Computed values

Formula & Functional & Remark & Valence offset (film less substrate) [eV] & Conduction offset (film less substrate) [eV] \\
\hline
hexagonal MgTe(101̄0) on top of monoclinic Ba₂TiO₄(001) & r²SCAN+rVV10 with HSE06 band edges & - & 2.34 & -0.309 \\
orthorhombic SrZrO₃(010) on top of t-ZrO₂(001), coincidence cell 2 & r²SCAN+rVV10 with HSE06 band edges & - & 1.15 & 0.759 \\
orthorhombic YF₃(010) on top of cubic SiGe(110) & r²SCAN+rVV10 with HSE06 band edges & - & -6.34 & 2.97 \\
cubic KMgF₃(100) on top of tetragonal GeO₂(100) & r²SCAN+rVV10 with HSE06 band edges & - & 0.218 & 6.27 \\
monoclinic AlGa₃N₄(010) [wurtzite (11-20)] on top of 4H SiC(112̄0) & r²SCAN+rVV10 with HSE06 band edges & - & -1.32 & -0.726 \\
P4/nmm CaHBr(001) on P21/c LaTaO4(100) & r²SCAN+rVV10 with HSE06 band edges & - & -0.224 & -0.0682 \\
R-3c GaF3(0001) on P3121 AlPO4(0001) & r²SCAN+rVV10 with HSE06 band edges & - & -2.91 & -2.99 \\
orthorhombic Mg₂SiO₄(101) on top of hexagonal GaN(101̄0) & r²SCAN+rVV10 with HSE06 band edges & - & -1.24 & 2.34 \\
rhombohedral ZnPdF₆(0001) on top of rhombohedral InF₃(0001) & r²SCAN+rVV10 with HSE06 band edges & - & 0.480 & -2.06 \\
cubic CaF₂(111) on top of GaSe(0001) [P6₃/mmc], coincidence cell 2 & r²SCAN+rVV10 with HSE06 band edges & - & -4.26 & 3.44 \\
cubic AgBr(100) on top of cubic BaSnO₃(100), coincidence cell 2 & r²SCAN+rVV10 with HSE06 band edges & - & 2.06 & 1.42 \\
tetragonal CdAs₂(110) on top of rhombohedral RbDyO₂(0001) & r²SCAN+rVV10 with HSE06 band edges & 4f levels left out & 1.09 & -3.04 \\